Crystal & Symmetry & System & Theory & Remark & Result \\
\hline
Ba2LaIrO6 & R-3 & +1.2% biaxial strain in the (0001) plane & PET-OMat-S (machine-learned potential) & - & energy relative to the unstrained cell 2.520 meV/atom; mean in-plane stress, positive in tension 2.061 GPa \\
NaCuH2S2 & Pccm, orthorhombic & +1% biaxial strain in the (010) plane & PET-OMat-S+D3(BJ) (machine-learned potential) & doubtful: it relaxed to a cell whose proportions differ from the given one's by over 8% & energy relative to the unstrained cell 0.337 meV/atom; mean in-plane stress, positive in tension 0.347 GPa \\
Ge5SiN8 & Pm & +2.4% shear strain between [010] and [001] & DFT-PBE & - & energy relative to the unstrained cell 1.590 meV/atom; shear stress 1.719 GPa \\
HfZrSe3Te & - & 2D sheet, -0.5% biaxial strain in its plane & DFT-PBEsol & - & energy relative to the unstrained cell 0.567 meV/atom; mean in-plane stress, positive in tension -0.351 N/m \\
Co3Ni2Si10 & R-3m, rhombohedral & -2.4% biaxial strain in the (11-20) plane & MACE-MPA-0 (machine-learned potential) & - & energy relative to the unstrained cell 15.86 meV/atom; mean in-plane stress, positive in tension -8.411 GPa \\
Y2PtZn & P4/mmm, tetragonal & +1% biaxial strain in the (001) plane, other dimensions held & SevenNet-l3i5 (machine-learned potential) & - & energy relative to the unstrained cell 2.552 meV/atom; mean in-plane stress, positive in tension 1.799 GPa \\
Sr2NiCoO6 & P4/mmm, tetragonal & -3.6% biaxial strain in the (100) plane & PET-OMat-S (machine-learned potential) & - & energy relative to the unstrained cell 23.67 meV/atom; mean in-plane stress, positive in tension -9.443 GPa \\
MnCo4Ni3 & P-4m2, tetragonal & -1.6% biaxial strain in the (100) plane & PET-OMat-S (machine-learned potential) & - & energy relative to the unstrained cell 3.718 meV/atom; mean in-plane stress, positive in tension -3.595 GPa \\